DFT results

DFT (PBEsol) predicts that VMn2Ge (P4/mmm) has a density of states within about 0.2 eV of the Fermi level of 0.724 states/eV per atom, a mean Fermi velocity of 2.297 10⁵ m/s, a spin polarisation near the Fermi level of -74.13 % and a largest spin moment on one atom of 0.661 μB.

AM05 predicts that Zr3GaN (Cmcm) (+1% uniaxial strain along [001]) has a density of states within about 0.2 eV of the Fermi level of 0.594 states/eV per atom.

DFT (r2SCAN) gives Cd4Co (Ibam) a density of states within about 0.2 eV of the Fermi level of 0.529 states/eV per atom, a spin polarisation near the Fermi level of -44.18 % and a largest spin moment on one atom of 1.644 μB.

DFT (r2SCAN) gives CdCu4O5 (I4/mmm) a density of states within about 0.2 eV of the Fermi level of 0.582 states/eV per atom.

DFT (r2SCAN) predicts that ordered In0.75Ga0.25Bi (R-3m) (on the lattice of In3GaSb4) has a density of states within about 0.2 eV of the Fermi level of 0.557 states/eV per atom.

DFT (PBEsol) predicts that Sr2Pd4As3 (I-4m2) (at 4 GPa) has a density of states within about 0.2 eV of the Fermi level of 0.475 states/eV per atom.

vdW-DF2 predicts that Ir2NbGe2 (I4/mmm) (on the lattice of Co2NbGe2) has a density of states within about 0.2 eV of the Fermi level of 0.531 states/eV per atom.

HSEsol gives TiVIr6 (P-6m2) (at 20 GPa) a density of states within about 0.2 eV of the Fermi level of 0.309 states/eV per atom.